compound & symmetry & functional & calculated bandgap [eV] \\
\hline
orthorhombic C4N6 & Cmce, no. 64 & r2SCAN+D3(BJ) & 1.6 \\